| Crystal | Symmetry | Case | Theory | Maximum long-time d-shell magnetic moment in the paramagnetic phase [μ_B] | Largest instantaneous d-shell magnetic moment [μ_B] | Quasiparticle mass enhancement factor m*/mb |
|---|---|---|---|---|---|---|
| rhombohedral Pt2NiSi3 | R3m | -2% biaxial strain in the (11-20) plane | PBEsol+DMFT | 0.052 | 0.992 | 1.158 |